DFT results

hexagonal Fe3Rh3SiGe2 (P-6) | SevenNet-l3i5 (machine-learned potential) | ΔH_f -0.4 eV per atom
triclinic Zn16Ga2Se3S6Te9 (P1), pair arrangement: intermediate | DFT-PBEsol (remark: doubtful) | defect pairing energy (negative when pairing is favourable) -0.252 eV